Computed values

* titanium hydride, (111)-oriented film, about 8 Å thick: optB86b-vdW work function 4.34 eV